Relaxed structures from a DFT study of these cases:
- the Σ3 (112)[1-10] symmetric tilt grain boundary in CsCl-type IrAl; pulled along its normal at 0 K with the lateral lattice held, 40-site bicrystal 4.2 Å across at its narrowest with boundaries 12 Å apart
- a perfect crystal of CsCl-type IrAl; pulled normal to (112) at 0 K with the lateral lattice held and no shear, in its smallest cell

They can include metastable forms, forms that only their symmetry keeps from distorting, and reference structures, such as a clean host or a free molecule. Many lattices were held, and may come from another functional. Learned potentials proposed many of the starting structures, and made any amorphous part.

A periodic cell (20 Al and 20 Ir atoms), relaxed in RPBE with the lattice held, which leaves a tensile stress of 21.3 GPa along z:
40
Lattice="4.2865 0 0 0 5.2499 0 0 0 27.3527" pbc="T T T"
Ir 2.139 1.932 0.001
Al 2.139 4.547 -0.001
Al 4.282 1.034 1.478
Ir 4.282 3.645 1.52
Ir 2.139 0.114 2.803
Al 2.139 2.725 2.77
Al 4.283 4.436 4.13
Ir 4.283 1.811 4.17
Al 2.139 0.902 5.481
Ir 2.14 3.531 5.497
Al 4.283 2.624 6.837
Ir 4.283 5.249 6.838
Ir 2.139 1.717 8.177
Al 2.14 4.346 8.195
Al 4.283 0.812 9.546
Ir 4.282 3.436 9.506
Al 2.14 2.521 10.906
Ir 2.139 5.132 10.873
Ir 4.283 1.601 12.156
Al 4.283 4.212 12.197
Al 2.139 0.698 13.676
Ir 2.14 3.312 13.679
Ir 4.283 1.6 15.197
Al 4.283 4.211 15.155
Al 2.14 2.519 16.445
Ir 2.14 5.131 16.479
Al 4.283 0.81 17.806
Ir 4.283 3.434 17.847
Ir 2.14 1.714 19.174
Al 2.139 4.344 19.157
Al 4.283 2.622 20.514
Ir 4.283 5.247 20.514
Al 2.139 0.9 21.871
Ir 2.139 3.529 21.853
Ir 4.282 1.81 23.182
Al 4.282 4.433 23.221
Ir 2.139 0.112 24.549
Al 2.139 2.724 24.583
Ir 4.282 3.643 25.832
Al 4.282 1.033 25.873

A periodic cell (20 Al and 20 Ir atoms), relaxed in RPBE with the lattice held, which leaves a tensile stress of 24.9 GPa along z:
40
Lattice="4.2865 0 0 0 5.2499 0 0 0 28.1055" pbc="T T T"
Al 4.28 1.083 1.519
Ir 4.28 3.695 1.566
Ir 2.136 0.16 2.881
Al 2.137 2.772 2.858
Al 4.28 4.469 4.242
Ir 4.28 1.846 4.278
Al 2.137 0.921 5.63
Ir 2.137 3.551 5.645
Ir 4.28 0.004 7.025
Al 4.28 2.628 7.023
Ir 2.137 1.706 8.405
Al 2.137 4.336 8.417
Al 4.281 0.787 9.806
Ir 4.281 3.41 9.772
Al 2.137 2.482 11.187
Ir 2.137 5.094 11.172
Ir 4.28 1.56 12.484
Al 4.28 4.17 12.529
Al 2.137 0.661 14.045
Ir 2.135 3.271 14.063
Ir 4.28 1.557 15.623
Al 4.28 4.171 15.576
Al 2.136 2.481 16.909
Ir 2.137 5.093 16.939
Al 4.28 0.783 18.296
Ir 4.281 3.406 18.334
Ir 2.137 1.7 19.697
Al 2.137 4.33 19.682
Al 4.28 2.621 21.075
Ir 4.28 5.246 21.075
Al 2.137 0.914 22.469
Ir 2.137 3.543 22.452
Ir 4.28 1.839 23.819
Al 4.28 4.462 23.856
Ir 2.137 0.155 25.215
Al 2.137 2.766 25.239
Ir 4.28 3.691 26.53
Al 4.28 1.078 26.578
Ir 2.138 1.98 28.102
Al 2.136 4.59 28.101

A periodic cell (20 Al and 20 Ir atoms), relaxed in RPBE with the lattice held, which leaves a tensile stress of 26.1 GPa along z:
40
Lattice="4.2865 0 0 0 5.2499 0 0 0 28.482" pbc="T T T"
Al 2.141 4.597 0.006
Al 4.283 1.092 1.543
Ir 4.282 3.704 1.607
Ir 2.139 0.169 2.928
Al 2.14 2.779 2.919
Ir 4.283 1.846 4.344
Al 4.283 4.469 4.304
Al 2.14 0.917 5.713
Ir 2.14 3.547 5.724
Al 4.283 2.62 7.122
Ir 4.284 5.244 7.124
Ir 2.14 1.693 8.52
Al 2.14 4.323 8.535
Al 4.283 0.772 9.939
Ir 4.283 3.396 9.901
Al 2.14 2.466 11.332
Ir 2.14 5.076 11.314
Ir 4.283 1.543 12.637
Al 4.283 4.155 12.699
Al 2.14 0.653 14.246
Ir 2.139 3.261 14.241
Ir 4.284 1.547 15.849
Al 4.283 4.159 15.787
Al 2.14 2.472 17.158
Ir 2.141 5.083 17.17
Al 4.284 0.782 18.545
Ir 4.284 3.406 18.585
Ir 2.14 1.705 19.965
Al 2.14 4.334 19.953
Ir 4.284 0.007 21.362
Al 4.284 2.631 21.364
Al 2.141 0.928 22.773
Ir 2.141 3.558 22.759
Ir 4.284 1.855 24.137
Al 4.284 4.478 24.179
Ir 2.141 0.174 25.548
Al 2.142 2.784 25.571
Al 4.285 1.094 26.937
Ir 4.285 3.709 26.871
Ir 2.143 1.989 28.467

A periodic cell (1 Al and 1 Ir atoms), relaxed in r2SCAN with the lattice held, which leaves a tensile stress of 0.1 GPa along z:
2
Lattice="0 -1.7287 2.4448 2.1172 1.7287 1.2224 -2.1172 1.7287 1.2224" pbc="T T T"
Ir 0 0 0
Al 0 0.864 2.445

A periodic cell (1 Al and 1 Ir atoms), relaxed in r2SCAN with the lattice held, which leaves a tensile stress of 11.2 GPa along z:
2
Lattice="0 -1.7287 2.5181 2.1172 1.7287 1.259 -2.1172 1.7287 1.259" pbc="T T T"
Ir 0 0 0
Al 0 0.864 2.518

A periodic cell (1 Al and 1 Ir atoms), relaxed in r2SCAN with the lattice held, which leaves a tensile stress of 18.9 GPa along z:
2
Lattice="0 -1.7287 2.5914 2.1172 1.7287 1.2957 -2.1172 1.7287 1.2957" pbc="T T T"
Ir 0 0 0
Al 0 0.864 2.591

A periodic cell (1 Al and 1 Ir atoms), relaxed in r2SCAN with the lattice held, which leaves a tensile stress of 24.9 GPa along z:
2
Lattice="0 -1.7287 2.6648 2.1172 1.7287 1.3324 -2.1172 1.7287 1.3324" pbc="T T T"
Ir 0 0 0
Al 0 0.864 2.665

A periodic cell (1 Al and 1 Ir atoms), relaxed in r2SCAN with the lattice held, which leaves a tensile stress of 29.0 GPa along z:
2
Lattice="0 -1.7287 2.7381 2.1172 1.7287 1.3691 -2.1172 1.7287 1.3691" pbc="T T T"
Ir 0 0 0
Al 0 0.864 2.738

A periodic cell (1 Al and 1 Ir atoms), relaxed in r2SCAN with the lattice held, which leaves a tensile stress of 31.6 GPa along z:
2
Lattice="0 -1.7287 2.8115 2.1172 1.7287 1.4057 -2.1172 1.7287 1.4057" pbc="T T T"
Ir 0 0 0
Al 0 0.864 2.811

A periodic cell (1 Al and 1 Ir atoms), relaxed in r2SCAN with the lattice held, which leaves a tensile stress of 33.4 GPa along z:
2
Lattice="0 -1.7287 2.8848 2.1172 1.7287 1.4424 -2.1172 1.7287 1.4424" pbc="T T T"
Ir 0 0 0
Al 0 0.864 2.885

A periodic cell (1 Al and 1 Ir atoms), relaxed in r2SCAN with the lattice held, which leaves a tensile stress of 34.5 GPa along z:
2
Lattice="0 -1.7287 2.9582 2.1172 1.7287 1.4791 -2.1172 1.7287 1.4791" pbc="T T T"
Ir 0 0 0
Al 0 0.864 2.958

A periodic cell (1 Al and 1 Ir atoms), relaxed in r2SCAN with the lattice held, which leaves a tensile stress of 35.1 GPa along z:
2
Lattice="0 -1.7287 3.0315 2.1172 1.7287 1.5157 -2.1172 1.7287 1.5157" pbc="T T T"
Ir 0 0 0
Al 0 0.864 3.031

A periodic cell (1 Al and 1 Ir atoms), relaxed in r2SCAN with the lattice held, which leaves a tensile stress of 35.2 GPa along z:
2
Lattice="0 -1.7287 3.1048 2.1172 1.7287 1.5524 -2.1172 1.7287 1.5524" pbc="T T T"
Ir 0 0 0
Al 0 0.864 3.105

A periodic cell (1 Al and 1 Ir atoms), relaxed in r2SCAN with the lattice held, which leaves a tensile stress of 35.0 GPa along z:
2
Lattice="0 -1.7287 3.1782 2.1172 1.7287 1.5891 -2.1172 1.7287 1.5891" pbc="T T T"
Ir 0 0 0
Al 0 0.864 3.178

A periodic cell (1 Al and 1 Ir atoms), relaxed in r2SCAN with the lattice held, which leaves a tensile stress of 34.6 GPa along z:
2
Lattice="0 -1.7287 3.2515 2.1172 1.7287 1.6258 -2.1172 1.7287 1.6258" pbc="T T T"
Ir 0 0 0
Al 0 0.864 3.252
